HNMe2 adsorbed on bare C54-TiSi2(001), coverage 0.64 per nm², intact / rev-vdW-DF2 (remark: the thin slab distorts; the surface is metastable, as it has a lower form) / d_min(N_ads-Ti_surf) 2.30 Å